DFT results

tetragonal GaIn2BN4 (space group I-42m)
functional: r2SCAN meta-GGA
calculated Eg^dir: 0.872 eV

tetragonal Cd2Ba2AsSbF2 (space group P4mm), on the lattice of Ba2Zn2AsSbF2
functional: HSE06 hybrid DFT
calculated Eg^dir: 1.368 eV

YNbSe4 (space group C2/c)
functional: HSE06 hybrid DFT
calculated Eg^dir: 0.706 eV

tetragonal AlBa3O4F (space group I4/mcm)
functional: r²SCANh
calculated Eg^dir: 5.317 eV

Ba3SrPd4Te4 (space group C2), -0.75% biaxial strain in the (010) plane
functional: HSE06 hybrid DFT
calculated Eg^dir: 1.078 eV

ZrO2 (space group P42/nmc), +0.75% shear strain between [001] and [110]
functional: HSE06 hybrid DFT
calculated Eg^dir: 5.833 eV
strain energy: 0.059 meV/atom
τ_shear: 0.226 GPa
measured: ZrO2 (tetragonal, P42/nmc): smallest direct gap 5.87 eV (film, nanostructure, 5 nm layers in Al2O3 nanolaminate, Al2O3 absorption subtracted, optical transmission and reflection)

monoclinic Ge2SeTe (space group Cm)
functional: r2SCAN meta-GGA
calculated Eg^dir: 0.838 eV

trigonal Mg3Cd3S2Te4 (space group P3m1)
functional: DFT-LDA
calculated Eg^dir: 0.277 eV

tetragonal antimony(III) oxychloride (SbOCl) (space group P4/nmm), on the lattice of GdOCl
functional: HSE06 hybrid DFT
calculated Eg^dir: 2.700 eV

triclinic Rh3CoSb4P4 (space group P1), on the lattice of CoRh3As4P4
functional: HSE06 hybrid DFT
calculated Eg^dir: 0.975 eV

ZrTi2S3Se3 (space group Cm), on the lattice of Hf2ZrS3Se3
functional: HSE06+D3(BJ)
calculated Eg^dir: 1.008 eV

AsInPbCl6 (space group P312), on the lattice of ScInPbCl6
functional: r²SCAN0
calculated Eg^dir: 3.747 eV

MgZn2SSe2 (space group Cmc21)
functional: HSE06 hybrid DFT
calculated Eg^dir: 3.211 eV

tetragonal AuCs5O2Te (space group P4/mmm)
functional: ωB97X
calculated Eg^dir: 6.254 eV
median photon energy of the optical transitions: 11.92 eV

orthorhombic C2Cl4N3P (space group Cmcm), -3% uniaxial strain along [001], other dimensions held
functional: r²SCAN+rVV10
calculated Eg^dir: 3.951 eV

tetragonal NbAg3O4 (space group I-42m)
functional: B1WC
calculated Eg^dir: 1.776 eV